First-principles data

formula & space group & method & calculated VBM–CBM gap [eV] \\
\hline
Rb3Ce2YS6 & C2/m & hybrid DFT (HSE06) & 2.95 \\
Cl18 K2 Nb6 Zr1 & R-3 & hybrid DFT (HSE06) & 0.79 \\
Cu1 Na4 O6 Te1 & C2/c & DFT (r2SCAN) & 1.58 \\
K2Tl2CdF6 & C2/m & hybrid DFT (HSE06) & 4.69 \\